Simulation summary

At the PBEsol level, a neutral Ge vacancy defect (site 8 of 9) in SnGe<sub>9</sub>Si<sub>6</sub> in R3m (48-atom supercell, referenced to the pure elements) (remark: doubtful) shows a ΔE<sub>f</sub> of 2.23 eV.
At the r²SCAN+SOC level, a neutral native C interstitial in Hf<sub>6</sub>CN<sub>2</sub> in P-31m (27-atom supercell, referenced to the pure elements) shows a ΔE<sub>f</sub> of -2.03 eV.
At the r²SCAN-L level, a neutral W vacancy (site 1 of 3) in W3Mo5N4 in Pmm2 (24-atom cell, from the pure elements) (remark: doubtful: it includes the strain energy of another functional's geometry) shows a ΔE<sub>f</sub> of 0.47 eV.
According to optPBE-vdW, a neutral Pt-on-Hf antisite in Hf2TiPt9 in P4/mmm (48-atom cell, from the pure elements) (remark: doubtful: it includes the strain energy of another functional's geometry) has a ΔE<sub>f</sub> of 3.76 eV.
At the r²SCAN+SOC level, neutral antisite Ga on the Pd sublattice in Y<sub>2</sub>Pt<sub>3</sub>PdGa<sub>2</sub> in P3m1 (32-atom supercell, referenced to the pure elements) (remark: doubtful: it includes the strain energy of another functional's geometry) shows a ΔE<sub>f</sub> of 0.43 eV.
At the HSE06 level, a neutral native Ge interstitial in Ba<sub>2</sub>GeO<sub>2</sub>Te<sub>2</sub> in P2<sub>1</sub>/m (28-atom supercell, referenced to the pure elements) (remark: doubtful: it includes the strain energy of another functional's geometry) shows a ΔE<sub>f</sub> of 2.88 eV.
According to HSE06, neutral antisite Sc on the Ag sublattice (site 2 of 2) in Sc<sub>3</sub>PdAg<sub>3</sub>O<sub>8</sub> in C2/m (30-atom supercell, referenced to the pure elements) (remark: doubtful: it includes the strain energy of another functional's geometry) has a ΔE<sub>f</sub> of -5.84 eV.
According to PBEsol, a neutral Zr vacancy (site 2 of 2) in Zr2Ti3NbN6 in Pm (24-atom cell, from the pure elements) has a ΔE<sub>f</sub> of 3.52 eV.
At the optB86b-vdW level, a neutral Si vacancy defect (site 3 of 11) in Ge<sub>4</sub>Si<sub>11</sub>C in Pm (32-atom supercell, referenced to the pure elements) (remark: doubtful: it includes the strain energy of another functional's geometry) shows a ΔE<sub>f</sub> of 2.79 eV.
According to BEEF-vdW, a neutral Al vacancy defect (next to 6 Al, 3 Cu and 3 Ni) in Ni<sub>2</sub>CuAl<sub>2</sub> in R3m (35-atom supercell, referenced to the pure elements) (remark: doubtful: it includes the strain energy of another functional's geometry) has a ΔE<sub>f</sub> of 1.06 eV.
According to r²SCAN+rVV10, a neutral Zr vacancy defect in Zr<sub>3</sub>N in R-3c (32-atom supercell, N-rich conditions) has a ΔE<sub>f</sub> of 2.45 eV.
At the r²SCAN+rVV10 level, neutral antisite Mn on the Y sublattice in Y<sub>2</sub>CrMnO<sub>6</sub> in P2<sub>1</sub>/c (40-atom supercell, referenced to the pure elements) (remark: not the ground state; doubtful: it includes the strain energy of another functional's geometry) shows a ΔE<sub>f</sub> of 5.52 eV.
According to r2SCAN, a neutral Ba vacancy defect (8-fold site) in Ba<sub>2</sub>HgAsSb in P-1 (30-atom supercell, referenced to the pure elements) has a ΔE<sub>f</sub> of 4.56 eV.
According to PBEsol+D3(BJ), neutral antisite Mg on the Al sublattice in MgLuAlO<sub>4</sub> in R3m (28-atom supercell, referenced to the pure elements) (remark: doubtful: it includes the strain energy of another functional's geometry) has a ΔE<sub>f</sub> of 2.73 eV.
At the r²SCAN+SOC level, a neutral native Y interstitial in Y<sub>2</sub>ZrPd<sub>9</sub> in P4/mmm (24-atom supercell, referenced to the pure elements) (remark: doubtful: it includes the strain energy of another functional's geometry) shows a ΔE<sub>f</sub> of 7.47 eV.
According to r2SCAN, a neutral Ni vacancy (site 1 of 4) in Sc3Ni7P4 in C2/m (28-atom cell, from the pure elements) has a ΔE<sub>f</sub> of 1.37 eV.